Computed values

| Compound | Symmetry | System | Theory | Remark | Result |
|---|---|---|---|---|---|
| cubic CoSi2 (cobalt disilicide) | Fm-3m | antisite mixing between the sublattices, long-range order parameter S = 0.89 (S = 1 fully ordered, S = 0 fully random), ferromagnetic starting moments | PBEsol | - | ρ 5.04 g/cc; ΔV/V0 vs. the defect-free crystal with equal site count (uncertainty ≥ 0.5 percentage points) 1.1 % |
| orthorhombic NiSi (nickel monosilicide) | Pnma | chlorine atoms randomly occupying silicon lattice sites, 12% of Si sites, equivalent to 6.2 per 100 total lattice sites | PBEsol | - | ρ 5.95 g/cc; ΔV/V0 vs. the defect-free crystal with equal site count (uncertainty ≥ 0.5 percentage points) 3.4 % |
| solid Fe2(ptac)4(OEt)2 | - | 1 formula unit per primitive cell of the P-1 molecular crystal | rev-vdW-DF2 | - | density 1.442 g/cc |
| cubic NiAl (nickel monoaluminide) | Pm-3m | sulfur atoms randomly occupying aluminum lattice sites, 24% of Al sites, equivalent to 11.8 per 100 total lattice sites | PBEsol | the lattice partly rebuilt itself on relaxing; not fully relaxed | ρ 5.91 g/cc; ΔV/V0 vs. the defect-free crystal with equal site count (uncertainty ≥ 0.5 percentage points) 4.6 % |
| tetragonal P42/nmc ZrO2 with Al substituting 3.12% of the cation sites and Cl substituting 1.56% of the anion sites | - | fully relaxed Zr31AlO63Cl supercell, one special quasi-random structure | r2SCAN+rVV10 | - | mass density 5.976 g/cc; effective IR-active phonon frequency 208 1/cm |
| solid Zn3(C5H12N3)3(Et)3 (C5H12N3 has SMILES CN(C)C(=[N-])N(C)C) | - | molecular crystal, space group P-1, Z = 2 in the primitive cell | rev-vdW-DF2 | - | density 1.420 g/cc |
| Ir | Fm-3m | randomly placed Br atoms on Ir sites, 2.9 per 100 lattice sites | PBEsol | - | ρ 22.1 g/cc; ΔV/V0 vs. the defect-free crystal with equal site count (uncertainty ≥ 0.5 percentage points) 0.9 % |
| hexagonal WC (tungsten carbide) | P-6m2 | tantalum atoms randomly occupying tungsten lattice sites, 24% of W sites, equivalent to 11.8 per 100 total lattice sites | PBEsol | - | ρ 15.4 g/cc; ΔV/V0 vs. the defect-free crystal with equal site count (uncertainty ≥ 0.5 percentage points) 2.2 % |